Simulation summary

monoclinic ZrO$_2$ (P21/c), polar-phase (011) in-plane lattice, ε$_∥$ = +2%, this phase in its lowest-energy epitaxial orientation by HSE06 on r²SCAN+rVV10 geometries (remark: not checked against measurements) => highest filled level relative to the polar Pca21 film's (aligned at the anions) -0.16 eV, lowest empty level relative to the polar Pca21 film's (aligned at the anions) -0.11 eV